DFT results

3C-silicon carbide, Cl-for-C substitution (Cl(C)), 3C polytype, charge +2, spin 1/2, about Td symmetry, nucleus: C with 4 Si at 1.82 to 1.92 Å, 1.82 Å from the atom with the most spin, mean of 12 alike; PBEsol on HSE06 geometries (remark: the cell is far too small for this state); ¹³C Fermi contact term a 3.65 MHz; ¹³C anisotropic hyperfine parameter b (A∥ = a + 2b) -0.12 MHz; net unpaired spin inside the atomic Voronoi polyhedron 0.004 electrons